| Formula | Case | Theory | Remark | ΔE_TS (vs. separated reactants) [eV] | Activation barrier relative to the adsorbed state [eV] | ΔE_TS, inhibited minus uninhibited surface, each at its best site [eV] | Reaction energy to the adsorbed products, relative to the separated reactants [eV] | ΔE_r for non-interacting reactants going to non-interacting products [eV] |
|---|---|---|---|---|---|---|---|---|
| amorphous SiO2 with 4.1 OH per nm² | reaction O-H* + Hf(NO3)4 → O-Hf(NO3)3* + HNO3 at a full inhibitor layer of (dimethylamino)trimethylsilane (bound by SiMe3(NMe2) + H* → SiC3H9* + C2H7N; 2.8 per nm²), less one molecule per cell,, 1.45 nm² cell | HSE06-D3(BJ)//r²SCAN+rVV10 | not checked against measurements; one patch of a glass that a learned potential made; the slab has a lower form | -0.46 | 0.36 | -0.11 | -0.51 | 0.17 |